Formula  Symmetry  Case  Theory  Average outward relaxation of the first-neighbor shell around the defect [Å]  Greatest distance moved by any host atom [Å]
Al5Cu2CoRu2  P4mm  neutral Al_Ru defect (next to 8 Al, 1 Co and 5 Ru), 40-atom supercell  r2SCAN  0.048  0.190
Nb2Ta6CN3  P2/m  neutral V_Ta defect (site 1 of 3), 24-atom supercell  r2SCAN  0.043  0.089
PdPt5Se12  C2/m  neutral V_Pt defect (site 2 of 3), 36-atom supercell  r²SCAN+D3(BJ)  -0.132  0.595
WRhPt14  P4/mmm  neutral W-on-Pt antisite (site 2 of 5), 32-atom cell  r2SCAN  -0.061  0.064
ScIn2AlN4  R-3m  neutral N vacancy (next to 3 In and 3 Sc), 32-atom cell  r2SCAN  -0.003  0.057
La8P3Se5  R-3m  neutral V_Se defect (site 1 of 3), 32-atom supercell  r2SCAN  -0.017  0.049
Si4C3Ge  Amm2  neutral V_Ge defect, 32-atom supercell  r2SCAN  -0.255  0.442
Y2RuNi3Ga4  P-4m2  neutral Ga vacancy (site 1 of 3), 30-atom cell  r2SCAN  -0.767  0.770